Calculated properties

r²SCAN predicts that Co2Sn3S3 (R-3, #148) has a K0 of 99 GPa. r²SCAN gives Mg2ZrRh3 (P-3m1, #164) a K0 of 148 GPa. r²SCAN gives Ti4Pd (I4/mmm, #139) a K0 of 126 GPa. r²SCAN predicts that CaZn (Cmcm, #63) has a K0 of 35 GPa. r²SCAN gives Ni2ZnSn (Fm-3m) a K0 of 156 GPa. r²SCAN predicts that CsIn3F10 (Pmma) has a K0 of 48 GPa. r²SCAN predicts that Pd5Se (C2/m, #12) has a K0 of 157 GPa. r²SCAN+U gives Na2UO2(BO3) (Cmcm, #63) a K0 of 76 GPa. r²SCAN predicts that fluoralforsite (Ba5(PO4)3F) has a K0 of 70 GPa. r²SCAN gives SrAl2S4 (I422, #97) a K0 of 40 GPa. r²SCAN gives SrCa3Sn2 (Pmc2_1, #26) a K0 of 33 GPa. r²SCAN gives LaSiP (Cmcm) a K0 of 73 GPa.